Compound	Space group	System	Method	Remark	Electron work function [eV]
Sc₂Co₃Al	-	(101̄0) surface slab, about 9 Å thick (on the ordered crystal's own axes), with Ni for the outermost Co	HSE12s	doubtful	3.2
(010) V₃C surface	Pnma	13.1 Å film	HSE	-	4.0